Calculated properties

Q: What does ωB97M-V//ωB97X-D3(BJ) give for gaseous SbOCl3 (name: trichlorooxoantimony) (remark: not checked against measurements)?
A: The vertical IP is 10.81 eV, the adiabatic IP is 10.15 eV, the EA_v is 1.84 eV, the EA (adiabatic) is 3.07 eV and the vertical detachment energy (VDE) of the anion is 4.30 eV.

Task: estimate the rev-vdW-DF2 result for the reaction Mo((CH3)3CN)2(N(CH3)2)2* → Mo(CH3C(CH2)(CH3)N)((CH3)3CN)(N(CH3)2)2* + H* on Mo(110) precovered with 24.0 B per nm² (1.75 nm² cell) (remark: the search may have missed a lower arrangement of the layer).
Answer: C-H separation at the saddle point for the dissociating bond 1.42 angstrom, imaginary frequency of the transition state (magnitude, rigid slab) 1121 cm^-1, total net Bader charge of the adsorbed species in the TS geometry -0.42 e and change in forward activation energy on including zero-point energy -0.14 eV

Task: estimate the r2SCAN + T-matrix and Boltzmann transport result for a substitutional In impurity at the Mg site in magnesia (charge +1, no free-carrier scattering, 1e20 defects/cm³) (remark: this method missed its lab check on dopants that give free carriers; the defect's scattering is probably a little low).
Answer: ⟨τ_ph-def⁻¹⟩ at 2 THz 1.5 ns⁻¹, ⟨τ_ph-def⁻¹⟩ at 3 THz 11 ns⁻¹, ⟨τ_ph-def⁻¹⟩ at 4 THz 81 ns⁻¹, ⟨τ_ph-def⁻¹⟩ at 6 THz 150 ns⁻¹, ⟨τ_ph-def⁻¹⟩ at 8 THz 58 ns⁻¹ and ⟨τ_ph-def⁻¹⟩ at 12 THz 140 ns⁻¹

Q: What does CCSD(T)//ωB97X-D3(BJ) give for the gas-phase dissociative ionization e⁻ + CH3CHFCH3 → CH3CFCH3 + H⁺ + 2 e⁻ (parent molecule: 2-fluoropropane)?
A: The reaction threshold energy from thermochemistry at 0 K is 17.76 eV.

Task: estimate the r2SCAN meta-GGA result for interstitial O next to interstitial O in diamond-cubic Ge (Fd-3m) (at the measured lattice, charge 0, Cs symmetry, local vibrational mode: the 2nd highest of 4, shared by the defect's O and O).
Answer: fractional contribution to the mode's kinetic energy from the defect's other oxygen atom 0.54, fractional contribution of one of the defect's two oxygen atoms to the kinetic energy of the mode 0.36, fraction of the mode's kinetic energy on a Ge atom 1.77 Å from the defect's O atom 0.07, fraction of the mode's kinetic energy on a Ge atom 1.80 Å from the defect's O atom 0.02 and angle between ⟨111⟩ and the displacement of the other of the two O atoms in the defect 0 deg

Q: What does PBEsol on rescaled r2SCAN geometries give for the V_N–C complex in dititanium nitride (P4_2/mnm, tetragonal) (C next to 6 Ti, including the vacancy's formation, C taken from diamond, removed N referred to the pure element) (remark: not checked against measurements)?
A: The solution energy E_sol excluding zero-point energy is 2.18 eV.

Q: What does r2SCAN meta-GGA give for polar orthorhombic ZrO2 (space group 29) with cation-site Co at 6.25% and compensating O vacancies on 3.12% of the O sublattice (stress-free, one quasi-random Zr30Co2O62 cell, single domain, axis 1 the long one and 3 along the polarization as counted from fluorite) (remark: not checked against measurements)?
A: The C44 is 73 GPa, the C55 is 65 GPa and the C66 is 99 GPa.

Task: estimate the HISS result for a GeO2/Ge(001) stack (interface 1) (remark: one small model of the interface; the same calculation in HSE06 missed its lab check).
Answer: VBO (VBM of Ge minus VBM of amorphous GeO2) 4.05 eV and conduction band offset (CBO) of amorphous GeO2 relative to Ge, positive if the amorphous GeO2 CBM is higher 1.30 eV

Task: estimate the r2SCAN meta-GGA result for a Zn atom (bonded to 5 O and 1 H; to 6 O without the defect; 2.02 Å from the defect) at an O vacancy holding one H (charge -1; as H on metal; the missing O was bonded to 1 In, 2 Ga and 1 Zn; nearest metals Ga at 2.0 Å, Zn at 2.0 Å, Ga at 2.2 Å, In at 2.4 Å and Zn at 3.3 Å) in am-InGaZnO4 (remark: not checked against measurements; a learned potential made the glass; it may ionize in a larger cell; metals trap two of the electrons, and in HSE06 such forms are almost never as stable as charge +1; without the cell's charged background, about 0.2 eV higher per unit of positive charge; with the core hole its sign may differ).
Answer: ΔE_B(Zn 1s, initial state) with respect to the pristine-film Zn average -0.20 eV and initial-state chemical shift of the Zn 1s XPS binding energy from the same atom's defect-free value 0.36 eV

Task: estimate the PBE0-D3(BJ)/SMD//B3LYP-D4 with no outer waters result for the aqueous conversion of [Mn(OH)2(H2O)3] (distorted trigonal bipyramidal, sextet) to [Mn(OH)2(H2O)2] (tetrahedral, sextet) (balanced by liquid water) (remark: not checked against measurements).
Answer: change in standard Gibbs free energy at 25 °C -1.3 kJ/mol

Task: estimate the r2SCAN+rVV10 result for AlCl3 adsorbed on fluorinated wurtzite ZnO(10-10), with 11.9 F per nm² (coverage 0.75 per nm², intact) (remark: not checked against measurements; counts from the monomer, though the vapour can be largely dimers; the surface is metastable, as it has a lower form; at best metastable, as a reacted form is lower in r2SCAN+rVV10; a bond of the surface opens).
Answer: energy of adsorption, negative when adsorption is favorable -2.40 eV

Q: What does r2SCAN+rVV10 give for the reaction [C5H7O2]* + MoO2Cl2 → Cl* + [C5H7O2]MoO2Cl* at a full inhibitor layer of acetylacetone (enol) (bound by Hacac + OH* → C5H7O2* + H2O; 3.0 per nm²), less one molecule per cell, on hydroxylated ZrO2(-111) in the monoclinic phase, with 4.5 bridging OH/nm² (1.33 nm² cell) (remark: not checked against measurements; the reference layer relaxed to a lower form)?
A: The apparent activation energy relative to the separated reactants is -0.26 eV, the ΔE‡ (from the adsorbed state) is 1.13 eV and the energy change of reaction from isolated reactants to adsorbed products is -0.69 eV.

Q: What does r2SCAN ΔSCF on r2SCAN+rVV10 geometries give for a surface Cu atom (bonded to 9 Cu, and to Hf of the adsorbate; 0.2 Å below the adsorbate-free surface's top heavy atom) beside intact adsorbed HfCl4 on uncovered (111) face of copper (coverage 1.14 per nm²) (remark: its lab check passed, but had no case like this)?
A: The binding energy E_b of the copper 2p3/2 level with respect to the Fermi energy after calibration to one experimental line is 933.23 eV, the Cu 2p3/2 binding energy shift relative to the substrate peak is 0.42 eV, the initial-state Cu 2p3/2 chemical shift referenced to the substrate signal is 0.67 eV and the ΔBE_final(Cu 2p3/2) vs. substrate peak is -0.25 eV.

Task: estimate the HSE06 hybrid DFT result for β-ZrSi (Cmcm) (r2SCAN structure, axes c < a < b).
Answer: ballistic conductance per unit area across the (111) plane 0.305 ×10¹⁵ S/m²

Task: estimate the binary-encounter-Bethe (BEB) theory on Hartree-Fock orbitals with an ωB97M-V threshold result for gaseous Mo(NtBu)Me2 (name: (tert-butylimido)dimethylmolybdenum) (remark: not checked against measurements; Hartree-Fock's electronic state may differ from DFT's).
Answer: electron-impact total ionization cross section (TICS) at 8 eV 0.0376 Å², electron-impact total ionization cross section (TICS) at 10 eV 0.324 Å², electron-impact total ionization cross section (TICS) at 12 eV 1.05 Å², electron-impact total ionization cross section (TICS) at 15 eV 3.07 Å², electron-impact total ionization cross section (TICS) at 20 eV 8.28 Å² and electron-impact total ionization cross section (TICS) at 30 eV 15.7 Å²

Task: estimate the r2SCAN+rVV10 result for cubic rocksalt (B1) GaN with 4.17% neodymium substitution on the cation sublattice (stress-free, one quasi-random Ga46Nd2N48 cell).
Answer: average Bader charge of Ga 1.73 e, average Bader charge of Nd 1.94 e and average Bader charge of N -1.74 e